Computed values

Within PBEsol on r2SCAN geometries, an extra Zr atom in amorphous W36Si14N50 (relaxed from the largest voids, mean over sites) (remark: the same calculation in r2SCAN missed its lab check; a learned potential made the glass; some hops don't start from their lowest state; other atoms move most in some hops; single hops understate the barrier to diffusion) is found to have a barrier of the easiest single hop of 1.30 eV and a solution energy at the easiest hop's saddle (against bulk Zr) of -1.21 eV. Within rev-vdW-DF2, the elementary step SiHCl<sub>3</sub>* → SiHCl<sub>2</sub>* + Cl* on the Co/Si-terminated CoSi(100) surface precovered by 0.6 iPr-dad nm⁻² (1.56 nm² cell, iPr-dad: 1,4-diisopropyl-1,4-diazabutadiene) is found to have a Cl-Si distance in the transition state (breaking bond) of 2.82 Å, a magnitude of the transition state's imaginary frequency (rigid slab) of 151 cm-1, a net Bader charge on the adsorbate in the transition state of -0.67 e and a zero-point correction to the forward barrier of -0.03 eV. An O atom (bonded to 1 Ga and 2 Zn at 1.86 to 1.92 Å) in amorphous Ga-Zn-O with Ga:Zn = 1:1 (melt-quench model no. 5, without defects) was studied in HSE06 on r2SCAN geometries (remark: such values missed their lab check; a learned potential made the glass), where its quadrupole coupling C_Q of ¹⁷O equals 4.92 MHz. Within r2SCAN+rVV10, a surface Ta atom (bonded to 5 O, and to Cl of the adsorbate; 1.9 Å below the adsorbate-free surface's top heavy atom) beside reacted SiH2Cl2 (split into ClH2Si (on O) and Cl (on Ta)) on amorphous Ta<sub>2</sub>O<sub>5</sub> with a surface OH density of 4.7 nm⁻² (coverage 0.79 × 10¹⁴ cm⁻²) (remark: one small patch, and a learned potential made the glass; the surface is metastable, as it has a lower form; other products may be lower) is found to have a shortest bond length Ta-O of 1.93 Å, a longest bond length Ta-O of 2.11 Å and a bond length Ta-Cl (to the adsorbate) of 2.42 Å. A Gd-on-Al substitution in YAl<sub>3</sub>N<sub>4</sub> (Cm) (chemically ordered alloy, 2a site, 4 N neighbors, mean bond length 1.96 Å) was studied in DFT-HSE06 (remark: this charge state isn't settled), where its distance from the Gd atom to its nearest neighbour, N (charge +1) equals 2.23 Å, its displacement of the Gd atom from the lattice site (charge +1) equals 0.06 Å, its distance from the Gd atom to its nearest neighbour, N (charge 0) equals 2.23 Å and its displacement of the Gd atom from the lattice site (charge 0) equals 0.08 Å. An O atom (neighbours Ga at 1.82 Å (which has 5 O), Ga at 1.97 Å (5 O), In at 2.09 Å (5 O)) in amorphous In-Ga oxide (In:Ga = 1:2) (defect-free, quenched sample 5, 1 eV broadening, energy scale calibrated to ZnO's measured peak) was studied in LAK with a full core hole on r2SCAN geometries (remark: such values missed their lab check; a learned potential made the glass), where its onset of the O K-edge absorption (where the cross-section reaches 0.25 Mb) equals 531.68 eV, its centroid of the O K-edge absorption (over 528 to 548 eV) equals 539.12 eV, its peak energy of the O K-edge absorption (1st of 2 peaks) equals 536.1 eV and its peak energy of the O K-edge absorption (2nd of 2 peaks) equals 538.8 eV. Within r2SCAN molecular dynamics, a knocked-on aluminum atom in AlAs (F-43m) (struck atom bonded to 4 As, 29.7 eV transferred, single event, 144 atoms per cell, 0 K, initial momentum along [-1 0.15 0.55], 46° off the direction to a bonded atom, As lying 4.6 Å downrange at a lateral offset of 1.1 Å) is found to have a potential energy over the perfect crystal's (at 405.86 fs) of 18.64 eV and a potential energy over the perfect crystal's (at 609.39 fs) of 17.02 eV. In diffusion along the Σ11 (113)[1-10] symmetric tilt grain boundary in fcc Ir was studied in RPBE (remark: the same calculation in r2SCAN missed its lab check), where its segregation energy from its most stable site in bulk Ir (negative if bound) equals -0.46 eV.